First-principles data

r2SCAN+rVV10 gives the (102) surface plane of AuCu₂GaTe₄ (space group I-42m, No. 121) (outermost layer AuCu2GaTe4, subsurface AuCu2GaTe4) a tensile surface stress averaged over directions of 0.6 N/m.
r2SCAN predicts that a dilute Al solute in Ti6Si2B (space group P-62m) (remark: it replaces Si; with a chemical potential of -2.23 eV for the replaced atom) has a heat of solution from its element of -0.70 eV.
r2SCAN with HSE06 band edges gives S on O's site in AuOF (space group R-3) (in equilibrium with the phases into which the crystal would decompose) a formation energy with Fermi level at valence band top (charge +1) of 3.90 eV and a formation energy with Fermi level at valence band top (charge 0) of 4.16 eV.
HSE06 predicts that Sn on Si's site next to interstitial Fe in diamond cubic Si (space group Fd-3m) has a binding energy (positive if they attract) (Sn_Si(0) + Fe_i(+1) → Sn_Si–Fe_i(+1)) of 0.08 eV and a binding energy (positive if they attract) (Sn_Si(0) + Fe_i(0) → Sn_Si–Fe_i(0)) of -0.05 eV.